DFT results

According to DFT-r2SCAN, orthorhombic Hf-Ni-Pt compound Hf<sub>2</sub>NiPt<sub>5</sub> in Pbam has an Im ε<sub>inter</sub> at ħω = 0.5 eV of 0.75, an Im ε<sub>inter</sub> at ħω = 0.75 eV of 1.9, an Im ε<sub>inter</sub> at ħω = 1 eV of 6.2, an Im ε<sub>inter</sub> at ħω = 1.25 eV of 18, an Im ε<sub>inter</sub> at ħω = 1.5 eV of 30 and an Im ε<sub>inter</sub> at ħω = 2 eV of 35.

At the DFT-r2SCAN level, cubic Y-Al compound Y<sub>3</sub>Al in Pm-3m shows an Im ε<sub>inter</sub> at ħω = 0.5 eV of 34, an Im ε<sub>inter</sub> at ħω = 0.75 eV of 31, an Im ε<sub>inter</sub> at ħω = 1 eV of 34, an Im ε<sub>inter</sub> at ħω = 1.25 eV of 39, an Im ε<sub>inter</sub> at ħω = 1.5 eV of 37 and an Im ε<sub>inter</sub> at ħω = 2 eV of 14.

According to DFT-r2SCAN, cubic Nb-Mn-Ru-Ir compound NbMnRuIr in F-43m has an Im ε<sub>inter</sub> at ħω = 0.5 eV of 50, an Im ε<sub>inter</sub> at ħω = 0.75 eV of 39, an Im ε<sub>inter</sub> at ħω = 1 eV of 32, an Im ε<sub>inter</sub> at ħω = 1.25 eV of 36, an Im ε<sub>inter</sub> at ħω = 1.5 eV of 23 and an Im ε<sub>inter</sub> at ħω = 2 eV of 29.

At the DFT-r2SCAN level, tetragonal zirconium molybdenum silicide (ZrMoSi) in I4/mmm shows an Im ε<sub>inter</sub> at ħω = 0.5 eV of 50, an Im ε<sub>inter</sub> at ħω = 0.75 eV of 42, an Im ε<sub>inter</sub> at ħω = 1 eV of 36, an Im ε<sub>inter</sub> at ħω = 1.25 eV of 34, an Im ε<sub>inter</sub> at ħω = 1.5 eV of 32 and an Im ε<sub>inter</sub> at ħω = 2 eV of 25.

According to DFT-r2SCAN, hexagonal calcium lanthanum palladium germanide (CaLaPd<sub>4</sub>Ge<sub>2</sub>) in P-6m2 has an Im ε<sub>inter</sub> at ħω = 0.5 eV of 31, an Im ε<sub>inter</sub> at ħω = 0.75 eV of 25, an Im ε<sub>inter</sub> at ħω = 1 eV of 20, an Im ε<sub>inter</sub> at ħω = 1.25 eV of 10, an Im ε<sub>inter</sub> at ħω = 1.5 eV of 7.4 and an Im ε<sub>inter</sub> at ħω = 2 eV of 6.1.

According to DFT-r2SCAN, tetragonal Sc-Zr compound Sc<sub>4</sub>Zr<sub>5</sub> in I4/mmm has an Im ε<sub>inter</sub> at ħω = 0.5 eV of 100, an Im ε<sub>inter</sub> at ħω = 0.75 eV of 55, an Im ε<sub>inter</sub> at ħω = 1 eV of 39, an Im ε<sub>inter</sub> at ħω = 1.25 eV of 31, an Im ε<sub>inter</sub> at ħω = 1.5 eV of 24 and an Im ε<sub>inter</sub> at ħω = 2 eV of 15.

At the DFT-r2SCAN level, tetragonal calcium nickel platinum arsenide (Ca<sub>2</sub>NiPt<sub>3</sub>As<sub>4</sub>) in P-4m2 shows an Im ε<sub>inter</sub> at ħω = 0.5 eV of 72, an Im ε<sub>inter</sub> at ħω = 0.75 eV of 38, an Im ε<sub>inter</sub> at ħω = 1 eV of 32, an Im ε<sub>inter</sub> at ħω = 1.25 eV of 30, an Im ε<sub>inter</sub> at ħω = 1.5 eV of 20 and an Im ε<sub>inter</sub> at ħω = 2 eV of 11.

At the DFT-r2SCAN level, monoclinic Rh-Ir-Cu compound Rh<sub>2</sub>Ir<sub>3</sub>Cu in C2/c shows an Im ε<sub>inter</sub> at ħω = 0.5 eV of 241, an Im ε<sub>inter</sub> at ħω = 0.75 eV of 151, an Im ε<sub>inter</sub> at ħω = 1 eV of 108, an Im ε<sub>inter</sub> at ħω = 1.25 eV of 79, an Im ε<sub>inter</sub> at ħω = 1.5 eV of 58 and an Im ε<sub>inter</sub> at ħω = 2 eV of 33.

At the r2SCAN+rVV10 level, Bi4Te3 in R-3m shows an Im ε<sub>inter</sub> at ħω = 3 eV of 15 and an Im ε<sub>inter</sub> at ħω = 5 eV of 2.8.

At the DFT-r2SCAN level, Hf3ZrAl2 in Fmm2 shows an Im ε<sub>inter</sub> at ħω = 0.5 eV of 52, an Im ε<sub>inter</sub> at ħω = 0.75 eV of 34, an Im ε<sub>inter</sub> at ħω = 1 eV of 30, an Im ε<sub>inter</sub> at ħω = 1.25 eV of 21, an Im ε<sub>inter</sub> at ħω = 1.5 eV of 18 and an Im ε<sub>inter</sub> at ħω = 2 eV of 16.

According to DFT-r2SCAN, orthorhombic Zr-Cu-Al compound Zr<sub>2</sub>CuAl<sub>5</sub> in Pbam has an Im ε<sub>inter</sub> at ħω = 0.5 eV of 39, an Im ε<sub>inter</sub> at ħω = 0.75 eV of 21, an Im ε<sub>inter</sub> at ħω = 1 eV of 16, an Im ε<sub>inter</sub> at ħω = 1.25 eV of 17, an Im ε<sub>inter</sub> at ħω = 1.5 eV of 18 and an Im ε<sub>inter</sub> at ħω = 2 eV of 19.

According to DFT-r2SCAN, orthorhombic tantalum nickel boride (TaNiB) in Pnma has an Im ε<sub>inter</sub> at ħω = 3 eV of 17 and an Im ε<sub>inter</sub> at ħω = 5 eV of 10.

According to DFT-r2SCAN, tetragonal niobium nickel germanide (NbNi<sub>15</sub>Ge<sub>4</sub>) in P4/mmm has an Im ε<sub>inter</sub> at ħω = 0.5 eV of 28, an Im ε<sub>inter</sub> at ħω = 0.75 eV of 53, an Im ε<sub>inter</sub> at ħω = 1 eV of 61, an Im ε<sub>inter</sub> at ħω = 1.25 eV of 67, an Im ε<sub>inter</sub> at ħω = 1.5 eV of 54 and an Im ε<sub>inter</sub> at ħω = 2 eV of 27.

According to r2SCAN+U, orthorhombic nickel manganese iridium oxide (Ni<sub>2</sub>MnIrO<sub>8</sub>) in Cmmm has an Im ε<sub>inter</sub> at ħω = 0.5 eV of 20, an Im ε<sub>inter</sub> at ħω = 0.75 eV of 19, an Im ε<sub>inter</sub> at ħω = 1 eV of 14, an Im ε<sub>inter</sub> at ħω = 1.25 eV of 13, an Im ε<sub>inter</sub> at ħω = 1.5 eV of 12 and an Im ε<sub>inter</sub> at ħω = 2 eV of 9.2.

According to DFT-r2SCAN, hexagonal Nb-Co-Ru compound NbCoRu in P6<sub>3</sub>/mmc has an Im ε<sub>inter</sub> at ħω = 0.5 eV of 44, an Im ε<sub>inter</sub> at ħω = 0.75 eV of 35, an Im ε<sub>inter</sub> at ħω = 1 eV of 34, an Im ε<sub>inter</sub> at ħω = 1.25 eV of 29, an Im ε<sub>inter</sub> at ħω = 1.5 eV of 36 and an Im ε<sub>inter</sub> at ħω = 2 eV of 40.

At the DFT-r2SCAN level, tetragonal hafnium niobium silicide (HfNbSi) in I4/mmm shows an Im ε<sub>inter</sub> at ħω = 3 eV of 17 and an Im ε<sub>inter</sub> at ħω = 5 eV of 11.